Simulation summary

copper [Fm-3m], substitutional-interstitial Ta-O pair (Ta on the Cu site), supercell of 108 sites, pair distance 4.13 Å, 1 shared host neighbour, O with 6 neighbouring Cu
functional: DFT-r2SCAN
shortest O-Cu distance: 1.93 Å